DFT results

Compound; Symmetry; System; Functional; Substitutional energy [eV]
NaPd3Ge2; Imma, No. 74; Pd-site Ag (AgPd) (site 2 of 2), substitution level 1/18; HSE06; 1.4